{"formula": "gas-phase conversion of Ir(CH3O)2F4 to Ir(CH3O)3F3 via protonolysis by CH3OH with release of HF", "xc": "ωB97X-D3(BJ)", "d(Ir–O) of the new bond in the first product [angstrom]": 1.87, "Mayer bond order of the new Ir-O bond in the first product": 1.06, "q_Hirshfeld(Ir) in product 1 [e]": 0.71, "length of the newly formed H–F bond in the second product [angstrom]": 0.93, "Mayer bond order (MBO) of the newly formed H–F bond in the second product": 0.97}
{"formula": "intermediate of the gas-phase ligand exchange Ir(acac)(CO)2 + TiCl4 → IrCl(CO)2 + Ti(acac)Cl3", "case": "singlet, with both the old and the new bonds; acac: acetylacetonate", "xc": "ωB97X-D3(BJ)", "r(Ir–O) of the scissile bond [angstrom]": 2.12, "Ir-O Mayer bond order (bond broken by the reaction)": 0.23, "r(Ti–Cl) of the scissile bond [angstrom]": 2.46, "Ti-Cl Mayer bond order (bond broken by the reaction)": 0.65, "Ir–Cl separation for the bond created by the reaction [angstrom]": 2.38, "Mayer bond index of the Ir-Cl bond that the reaction creates": 0.48}